DFT results

With HSE06 (partly with r2SCAN force constants) + T-matrix and Boltzmann transport, we obtain for La at the In position (LaIn) in IGZO (space group R3m, #160) (ordered model, neutral, 1e20 defects/cm³) (remark: the same calculation in r2SCAN missed its lab check; the real, disordered material conducts heat much less well) a mean phonon relaxation rate due to defect scattering at 1.5 THz of 1.7 ns⁻¹ and a mean phonon relaxation rate due to defect scattering at 2 THz of 37 ns⁻¹.